DFT results

Crystal & Symmetry & System & Functional & Remark & Dipole moment per step-edge period μ$_{step}$ (positive for a work function decrease) [D] \\
\hline
Co & Fm-3m & A step (close-packed, with a square microfacet) on the (111) surface, unreconstructed, one layer high, from the vicinal (223) surface with terraces 9.9 Å wide & RPBE on rescaled PBEsol geometries & such dipoles came out smaller than the few measured ones & 0.203 \\